Calculated properties

HISS gives a Ga dangling bond (backed by three N) with added NH2 near the interface of SiO2 on the polar faces of Al0.25Ga0.75N (0.6 Å into the Al0.25Ga0.75N from interface 1, the metal face, (0001), of Al0.25Ga0.75N against SiO2) (remark: one site in one model; shallow levels aren't counted; a lower structure may be missing; the passivant also bonds to other atoms; its depth differs with its charge) a thermodynamically stable charge state for EF at the Al0.25Ga0.75N valence band maximum of 2 e and a favored charge state under n-type-limit conditions, EF = EC of Al0.25Ga0.75N of 0.00 e.